SevenNet-l3i5 (machine-learned potential) run on rhombohedral AuSn2Sb (R3m, #160), point defect v_Au^{×}, 28-atom supercell, elemental reference states finished: formation energy = 0.5 eV
DFT-HSE06 run on tetragonal InGaB2N4 (I-42m, #121), point defect v_B^{×}, 32-atom supercell, elemental reference states (remark: doubtful: it includes the strain energy of another functional's geometry) finished: formation energy = 6.7 eV